| formula | method | remark | result |
|---|---|---|---|
| P-31m Ta2N(11-2-1) on F-43m GaSb(110) | r2SCAN+rVV10 with HSE06 band edges | this method failed a lab check: a barrier's change between two metals on one substrate | n-SBH 0.464 eV; p-SBH 0.150 eV |
| 2H graphite (C) | r2SCAN+rVV10 | - | magnetic moment 0.00 μB/atom |